Simulation summary

compound & symmetry & functional & result \\
\hline
Cs3Hg2Br7 & #65 & r2SCAN+rVV10 shifted to the HSE06 gap & theoretical blueshift of the absorption onset from the bandgap 1.06 eV; direct absorption edge (α = 10 μm⁻¹) 3.55 eV; α_dir(589 nm) 7.7 per μm; limiting efficiency of a 0.5-micrometre-thick solar cell based on the direct absorption spectrum 7.7 % \\
Rb2NbPdS4 & #70 & r2SCAN+rVV10 & m_e* 2.40 m_0 \\
Zr3SnO8 & #121 & r2SCAN & m* of holes parallel to the (001) plane 2.6 m_0; m_h* (∥ c) 2.4 m_0 \\
Ag6TaF12 & #148 & r2SCAN & magnetic polarization J 0.039 T; spin polarization ratio at the Fermi level -90 % \\